Computed values

With r2SCAN, we obtain for O_i in a-In-Zn-O (In:Zn = 1:3) (charge 0, as a peroxide ion, with O bonded to Zn at 2.01 Å, Zn at 2.09 Å, In at 2.21 Å, and O bonded to Zn at 1.97 Å, In at 2.15 Å) (remark: a learned potential made the glass) a length of the O-O bond of 1.464 angstrom, a highest harmonic vibrational frequency of the defect atoms (host fixed) of 904 cm^-1 and a ⟨q_Bader⟩ of those O atoms of -0.70 e.
Calculations on substitutional fluorine on the oxygen site next to substitutional indium on the tin site (FO–InSn) in alpha-tin monoxide [P4/nmm, #129] (charge 0) with r2SCAN (remark: such values missed their lab check, which had only other elements) yield an initial-state chemical shift of the Sn 3d binding energy with respect to the defect-free host, averaged over 2 atoms located 2.9 Å from the center of the defect of 0.14 eV, a Sn 3d XPS binding energy shift from the pristine host (initial-state approximation, one atom 3.0 Å away from the defect center) of 0.23 eV, an initial-state chemical shift of the Sn 3d binding energy with respect to the defect-free host, averaged over 4 atoms located 3.8 Å from the center of the defect of -0.05 eV, an initial-state chemical shift of the Sn 3d binding energy with respect to the defect-free host, averaged over 2 atoms located 4.6 Å from the center of the defect of -0.01 eV and a Sn 3d XPS binding energy shift from the pristine host (initial-state approximation, one atom 4.7 Å away from the defect center) of -0.08 eV.
Calculations on substitutional rhodium on the aluminum site (RhAl) in ordered Ga0.75Al0.25P [P-43m, #215] (an ordered alloy) with DD-RSH-CAM yield a nearest-neighbor Rh-P distance (charge state +2) of 2.25 angstrom, a Δr(Rh) from the lattice site, q = +2 of 0.02 angstrom, a nearest-neighbor Rh-P distance (charge state +1) of 2.27 angstrom, a Δr(Rh) from the lattice site, q = +1 of 0.10 angstrom, a nearest-neighbor Rh-P distance (charge state -1) of 2.34 angstrom and a Δr(Rh) from the lattice site, q = -1 of 0.00 angstrom.
Calculations on an O atom (neighbours Ga at 1.92 Å (which has 4 O), Zn at 1.96 Å (4 O), Zn at 2.07 Å (4 O), Zn at 2.08 Å (4 O); 2.9 Å from the defect) at an O vacancy (charge +2; the missing O was bonded to 2 In and 2 Zn; nearest metals In at 2.4 Å, Zn at 2.4 Å, In at 2.4 Å, Zn at 2.5 Å and Zn at 3.2 Å) in amorphous InGaZnO4 cooled from the melt at 270 K/ps (1 eV broadening, energy scale calibrated to ZnO's measured peak) with r2SCAN with a full core hole (remark: not checked against measurements; a learned potential made the glass) yield a σ_peak of the O K-edge absorption (single peak) of 1.36 Mb.
Calculations on substitutional molybdenum on the titanium site (MoTi) in rhombohedral barium titanate [R3m, #160] with DD-RSH-CAM (remark: a further charge may be stable) yield a maximum stable charge state of 2 e.
Calculations on substitutional beryllium on the gallium site next to substitutional zirconium on the gallium site (BeGa–ZrGa) in β-gallium oxide [C2/m, #12] (charge +1, spin 1/2, on the Ga site with 4 O at a mean 1.84 Å and the Ga site with 6 O at a mean 2.00 Å, about C1 symmetry, nucleus: Zr with 6 O at 2.02 to 2.16 Å, part of the defect, 4.69 Å from the atom with the most spin) with r2SCAN on HSE06 geometries (remark: the isotropic part lacks core polarization; in a test radical the isotropic part was over 25% off the all-electron value) yield a b(⁹¹Zr) (axial hf coupling, A∥ = a + 2b) of -0.07 MHz.
Calculations on the reaction S-H* + TiCl4 → S-TiCl3* + HCl (first ligand exchange) on Ge(100) (2×1) dimer surface, one SH and one H per dimer, SH on the same-side atom of successive dimers (1.28 nm² cell) with transition-state theory on RPBE//r2SCAN+rVV10 (remark: r2SCAN+rVV10 missed its lab check on barriers) yield a log₁₀ of the rate of crossing the barrier from the gas, per free site, in s⁻¹, at p = 1 Torr and T = 100 °C of -16.5, a log₁₀ of the rate of crossing the barrier from the gas, per free site, in s⁻¹, at p = 1 Torr and T = 200 °C of -12.9, a log₁₀ of the rate of crossing the barrier from the gas, per free site, in s⁻¹, at p = 1 Torr and T = 300 °C of -10.5 and a log₁₀ of the rate of crossing the barrier from the gas, per free site, in s⁻¹, at p = 1 Torr and T = 400 °C of -8.8.
Calculations on the elementary step SiBr3N(CH3)2* → SiBr2N(CH3)2* + Br* on the Si-terminated (210) surface of HfSi (cell with b < c < a) with harmonic transition-state theory on rev-vdW-DF2 (remark: this method missed its lab check on barriers; a bond is so stretched that an adsorbate may be little more than its pieces; the saddle is mainly another motion than the bond's breaking) yield a 300 °C reverse rate constant per site at unit coverages, log10(k/s⁻¹) of -4.9.
Calculations on a C atom (in a molecule with no bond to the surface; bonded to 2 O and C) of intact adsorbed CF3COOH on dimerized Si(100) (2×1) fully covered by OH/H pairs, one per dimer, with the OH groups in line along one side of the row (coverage 0.85 per nm²) with HSE06 ΔSCF on r2SCAN+rVV10 geometries (remark: not checked against measurements; the surface is metastable, as it has a lower form; at best metastable, as a reacted form is lower; less sure, as electrons probably drifted into a level that the hole pulls down; a charge-transfer final state, so the main line may lie higher) yield a C 1s binding energy shift relative to C bonded to 2 O and C in gas-phase CF3COOH of -3.03 eV.
With r2SCAN with a full core hole, we obtain for an O atom (neighbours Ga at 1.78 Å (which has 4 O), Zn at 1.95 Å (5 O), Zn at 1.97 Å (4 O); 3.54 Å from the defect) at an O vacancy (charge 0; the missing O was bonded to 3 Ga and 1 Zn; nearest metals Ga at 1.6 Å, Ga at 1.8 Å, Ga at 2.1 Å, Zn at 2.7 Å and Ga at 3.5 Å) in amorphous gallium zinc oxide with an atomic Ga:Zn ratio of 5:1 (1 eV broadening, energy scale calibrated to ZnO's measured peak) (remark: such values missed their lab check; a learned potential made the glass) an E_onset (O K-edge, σ = 0.25 Mb) of 532.02 eV, an O K-edge XAS centroid (528–548 eV) of 538.84 eV, an energy of the 1st of 3 peaks in the oxygen K-edge X-ray absorption spectrum of 534.7 eV, an E_peak (O K-edge XAS, 2nd of 3 peaks) of 540.3 eV and an E_peak (O K-edge absorption, peak 3 of 3) of 544.0 eV.
Calculations on an O atom (bonded to 2 In and 2 Zn; 2.58 Å from the defect) at an O vacancy with one H 2.3 Å away (charge -1; as H on metal; the missing O was bonded to 1 Ga and 3 Zn; the metals nearest to the vacant site are Ga at 1.5 Å, Zn at 1.7 Å, Zn at 1.7 Å, Zn at 2.6 Å and In at 3.4 Å) in In-Ga-Zn oxide (amorphous, 1:3:6 metal atomic ratio) with r2SCAN (remark: not checked against measurements; a learned potential made the glass; metals trap two of the electrons, and in HSE06 such forms are almost never as stable as charge +1; without the cell's charged background, about 0.2 eV higher per unit of positive charge; with the core hole its sign may differ) yield an initial-state ΔBE(O 1s) vs. the O mean in the defect-free film of -0.22 eV and an initial-state O 1s core-level shift (CLS) from the same atom's binding energy in the pristine structure of -0.14 eV.
With PBEsol, we obtain for Mn diffusion in bulk Ru (remark: the same calculation in r2SCAN missed its lab check) a relative energy of substitutional Mn, referenced to the most stable Mn state there of 0.00 eV and a relative energy of the substitutional Mn–vacancy pair on Ru sites, referenced to the most stable Mn state there of 3.13 eV.
With r2SCAN molecular dynamics, we obtain for the recoil ejection of Mo from the surface of surface obtained by adding 1.2 F atoms per nm² to bare Mo(110) (kick along the outward normal to the Mo atom, which has 10 Mo-Mo and 1 Mo-F bonds to the surface and lies 1.48 Å below the highest atom, 0.84 nm² cell at 0 K, one trajectory after a recoil of 8.21 eV) a height of the Mo atom above its initial position at 137.67 fs of 3.53 angstrom, a height of the Mo atom above its initial position at 176.9 fs of 4.03 angstrom and a height of the Mo atom above its initial position at 225.93 fs of 4.53 angstrom.
Calculations on a shorted metal-ferroelectric-metal structure of Pca2_1 ZrO2(001) with Mo(110) as top and bottom electrodes (8 cation planes thick, bcc Mo strained to fit the film, abrupt single-domain model, polarization counted from cubic fluorite, with 1/2 O removed and 1/2 F added for each outermost cation at its top interface, polarized away from the top interface) with LDA on r2SCAN+rVV10 geometries (remark: not checked against measurements) yield an n-type Schottky barrier shift at the top interface with respect to the stoichiometric case of -0.01 eV.
Calculations on the aqueous cleavage of the Si-O bond of Si(CH=CH2)(CH3)2-OSiH3 (a cluster model of a silylated oxide or low-k film) by HF2⁻ (3 further explicit waters, etchant at 1 mol/L, associative path) with LC-ωPBE-D3(BJ)/SMD//B3LYP-D4 (remark: this method missed its lab check; the change with temperature is unreliable) yield a log10 of the per-bond transition state theory rate in s⁻¹ at 80 °C in 1 M etchant of -0.9.
Calculations on EtSH adsorbed on Pt(111), with a quarter layer of O in fcc hollows (2×2) (coverage 0.94 per nm², intact) with r2SCAN+rVV10 yield an E_def(surface) of 0.14 eV, a molecular deformation energy on adsorption of 0.05 eV, an adsorbate-surface interaction energy relative to the deformed fragments of -1.82 eV and an adsorption energy contribution from nonlocal vdW correlation of -0.44 eV.